Simulation summary

When MoVS4 (Pmma) is calculated with DFT-LDA, the V/N is 16.3 Å3/atom.